Calculations on the (221) face of tetragonal YCo₄Si₂ (P4₂/mnm) with r2SCAN yield a surface energy of 1.8 J/m^2. Calculations on the (101) face of tetragonal NiPd₂Zn (P4/mmm) with r2SCAN yield a surface energy of 1.7 J/m^2. Calculations on the (221) surface of LiGa4PbAs3 (P-43m) with r2SCAN yield a surface energy of 0.5 J/m^2. Calculations on the (01-18) surface of Li6LaAs3 (R-3m) with r2SCAN yield a surface energy of 0.6 J/m^2. Calculations on the (100) face of monoclinic Ti₅Mn₈ (Cm) with r2SCAN yield a surface energy of 2.2 J/m^2. With r2SCAN, we obtain for the (010) face of orthorhombic SnGe (Pnnm) a surface energy of 0.8 J/m^2. With r2SCAN, we obtain for the (101̄1) face of rhombohedral Li₃Pm₂TlSn (R3m) a surface energy of 0.9 J/m^2. Calculations on the (001) surface of V9InSn2 (Cmcm) with PBEsol yield a surface energy of 2.0 J/m^2. Calculations on the (210) face of orthorhombic FePtSi (Pnma) with r2SCAN yield a surface energy of 1.5 J/m^2. With r2SCAN, we obtain for the (010) face of delta-aluminum oxyhydroxide (Pmn2₁) a surface energy of 0.6 J/m^2. When AlO(OH) (boehmite, Cmcm) is measured, the mean surface energy is 0.5 J/m². Calculations on the (210) surface of HBO2 (Pca21) with r2SCAN+rVV10 yield a surface energy of 0.5 J/m^2. With r2SCAN, we obtain for the (111) face of cubic Co₂TiGe (Fm3̄m) a surface energy of 2.5 J/m^2. Calculations on the (101̄) face of monoclinic Ti₃CrCo₄Si₄ (Pm) with PBEsol yield a surface energy of 2.5 J/m^2. With r2SCAN, we obtain for the (111) face of cubic NbVMn₄ (F4̄3m) a surface energy of 2.1 J/m^2. With r2SCAN, we obtain for the (213̄1) face of transjordanite (dinickel phosphide) (treated as non-magnetic) a surface energy of 1.2 J/m^2. With r2SCAN, we obtain for the (112̄1) face of hexagonal FeCoSi (P6̄2m) a surface energy of 2.0 J/m^2. Calculations on the (101̄0) face of hexagonal ThPH (P6₃/mmc) with LDA yield a surface energy of 1.4 J/m^2. Calculations on the (110) face of cubic Y₈CoPd₇Sb₈ (F4̄3m) (treated as non-magnetic) with r2SCAN+rVV10 yield a surface energy of 1.4 J/m^2. With r2SCAN, we obtain for the (001) face of tetragonal BaCu₂O₂ (I4₁/amd) a surface energy of 0.8 J/m^2. With r2SCAN, we obtain for the (331) surface of Pd2TiIn (Fm-3m) a surface energy of 1.5 J/m^2. Calculations on the (011) face of orthorhombic lithium scandate (Pnma) with r2SCAN yield a surface energy of 1.2 J/m^2. With r2SCAN, we obtain for the (123) face of tetragonal magnesium aluminate (I4̄) (remark: may be polar) a surface energy of 1.8 J/m^2. Experiment gives MgAl2O4 (spinel, Fd-3m) a mean surface energy of 1.8 J/m² (surface enthalpy, average over faces, derived indirectly, oxide melt solution calorimetry). With r2SCAN, we obtain for the (331) face of cubic FeNi₇ (Fm3̄m) a surface energy of 2.5 J/m^2. Calculations on the (210) surface of LiGaGeSiN4 (Pc) with r2SCAN yield a surface energy of 2.2 J/m^2. Calculations on the (110) surface of Hf10MnSb5 (I422) with r2SCAN yield a surface energy of 1.5 J/m^2. Calculations on the (001) face of triclinic NaAgNb₄Br₄F₂₄ (P1̄) with r2SCAN+rVV10 yield a surface energy of 0.1 J/m^2. With r2SCAN, we obtain for the (31-2) surface of W2Al4Si (C2/m) a surface energy of 2.0 J/m^2. Calculations on the (101) face of orthorhombic Sr₂RuO₅ (Pnma) with r2SCAN yield a surface energy of 0.6 J/m^2. With r2SCAN+rVV10, we obtain for the (20-1) surface of Zn2BeIn4Te9 (C2) a surface energy of 0.5 J/m^2. With r2SCAN, we obtain for the (011) face of orthorhombic ZrMoN₂ (Pnma) a surface energy of 2.1 J/m^2. With r2SCAN, we obtain for the (10-11) surface of Ni2Pd3 (P-3m1) a surface energy of 1.7 J/m^2. Calculations on the (130) face of orthorhombic YMgCu₄ (Cmmm) with r2SCAN yield a surface energy of 1.3 J/m^2.